Calculated properties

GaSiCN [R3m, #160] was studied in r2SCAN meta-GGA, where its density equals 4.78 g/cm³, its energy above competing phases equals 83 meV/atom and its cohesive energy equals 5.49 eV/atom.

CsTiWO₄(AsO₄) [P3, #143] was studied in r2SCAN meta-GGA, where its density equals 4.39 g/cm³, its energy above competing phases equals 37 meV/atom and its cohesive energy equals 5.55 eV/atom.

Within r2SCAN+rVV10, NbGaSn2 [I-42d] is found to have a density of 7.55 g/cm³, an energy above competing phases of 616 meV/atom, a cohesive energy of 3.75 eV/atom and a states at Fermi level of 0.70 per eV per atom.

PtVB₅P₆O₂₆ [P2, #3] was studied in r2SCAN meta-GGA, where its density equals 3.29 g/cm³, its energy above competing phases equals 51 meV/atom and its cohesive energy equals 5.79 eV/atom.

Within r2SCAN+rVV10, Tl₂SrPbSi₂Te₆ [P-31c, #163] is found to have a density of 5.89 g/cm³, an energy above competing phases of 15 meV/atom and a cohesive energy of 3.42 eV/atom.

Li₂PdAu [P4/mmm, #123] was studied in r2SCAN meta-GGA, where its density equals 9.35 g/cm³, its energy above competing phases equals -10 meV/atom, its cohesive energy equals 3.17 eV/atom and its states at Fermi level equals 0.24 per eV per atom.

Within r2SCAN+rVV10, rhombohedral antimony triselenide is found to have a density of 5.87 g/cm³, an energy above competing phases of 17 meV/atom and a cohesive energy of 3.01 eV/atom. As measured, Sb2Se3 (Pnma) has a cohesive energy of 2.82 eV per atom (heats of formation). As measured, Sb2Se3 (orthorhombic, Pnma) has a density of 5.81 g/cm³ (298 K).

Within r2SCAN meta-GGA, Ti₄MoN₄ [I4/m, #87] is found to have a density of 6.10 g/cm³, an energy above competing phases of 98 meV/atom, a cohesive energy of 6.46 eV/atom and a states at Fermi level of 0.29 per eV per atom.

magnesium thioaluminate (MgAl₂S₄) [Imma, #74] was studied in r2SCAN meta-GGA, where its density equals 2.63 g/cm³, its energy above competing phases equals 45 meV/atom and its cohesive energy equals 4.31 eV/atom.

tantalum dioxide (TaO₂) [C2/m, #12] was studied in r2SCAN+rVV10, where its density equals 10.20 g/cm³, its energy above competing phases equals 71 meV/atom, its cohesive energy equals 7.55 eV/atom and its states at Fermi level equals 0.14 per eV per atom. Measurements on TaO2 (phase not stated) find a density of 10 g/cm³ (tetragonal).

Within r2SCAN meta-GGA, Be₃SiAs₂Se₂ [P-4m2, #115] is found to have a density of 4.16 g/cm³, an energy above competing phases of 13 meV/atom and a cohesive energy of 3.96 eV/atom.

Within r2SCAN+U, Pb₂CdZn₃W₂O₁₂ [I4₁/acd, #142] is found to have a density of 8.11 g/cm³ and an energy above competing phases of 35 meV/atom.

CoNi₆Zn [Fm-3m, #225] was studied in r2SCAN meta-GGA, where its density equals 9.19 g/cm³, its energy above competing phases equals 14 meV/atom, its cohesive energy equals 4.30 eV/atom and its states at Fermi level equals 0.85 per eV per atom.

Sr₃PbHf₄Ge₄O₂₀ [P-1, #2] was studied in r2SCAN meta-GGA, where its density equals 6.63 g/cm³, its energy above competing phases equals 2 meV/atom and its cohesive energy equals 6.19 eV/atom.

α-CF4 [C2/c] was studied in optB86b-vdW, where its density equals 2.25 g/cm³ and its energy above competing phases equals -1079 meV/atom.

ThVO4Br [Cmcm] was studied in r2SCAN+rVV10, where its density equals 5.67 g/cm³, its energy above competing phases equals 9 meV/atom and its cohesive energy equals 6.49 eV/atom.

Ag2HgGeTe2S2 [C2] was studied in r2SCAN+rVV10, where its density equals 6.34 g/cm³, its energy above competing phases equals 47 meV/atom and its cohesive energy equals 2.96 eV/atom.

CuAu₂TaTeSe₃ [Cm, #8] was studied in r2SCAN meta-GGA, where its density equals 7.74 g/cm³ and its cohesive energy equals 3.98 eV/atom.

TaRe₂B [Pnma, #62] was studied in r2SCAN meta-GGA, where its density equals 17.92 g/cm³, its energy above competing phases equals 20 meV/atom, its cohesive energy equals 7.78 eV/atom and its states at Fermi level equals 0.26 per eV per atom.

Within r2SCAN+U, Fe₄O₅ [P2₁, #4] is found to have a density of 5.54 g/cm³ and an energy above competing phases of 64 meV/atom.

Within DFT (PBEsol), rock-salt scandium monosulfide [Fm-3m, #225] is found to have a density of 3.75 g/cm³, an energy above competing phases of 19 meV/atom and a states at Fermi level of 0.50 per eV per atom. In experiments on it, the density is 3.66 g/cm³ (x-ray).

Within r2SCAN+rVV10, ZrNb₂ [P-3m1, #164] is found to have a density of 7.93 g/cm³, an energy above competing phases of 72 meV/atom, a cohesive energy of 6.44 eV/atom and a states at Fermi level of 1.22 per eV per atom.

LaLu₃Pd₂ [P4/mmm, #123] was studied in r2SCAN meta-GGA, where its density equals 9.87 g/cm³, its energy above competing phases equals 49 meV/atom, its cohesive energy equals 4.78 eV/atom and its states at Fermi level equals 0.88 per eV per atom.

Within r2SCAN meta-GGA, KSnSb [P6₃mc, #186] is found to have a density of 4.21 g/cm³, an energy above competing phases of -40 meV/atom and a cohesive energy of 2.66 eV/atom.